{"formula": "MnCs3Cl5", "sg": "I4/mcm", "xc": "DD-r²SCANH", "calculated largest Eg near the Fermi energy [eV]": 7.519, "calculated electronic gap between occupied and empty levels [eV]": 7.519, "max. atomic spin moment ms [μ_B]": 4.531}
{"formula": "Ge16SnSe15", "sg": "Cm", "xc": "hybrid DFT (HSE06)", "calculated largest Eg near the Fermi energy [eV]": 0.370, "calculated electronic gap between occupied and empty levels [eV]": 0.370}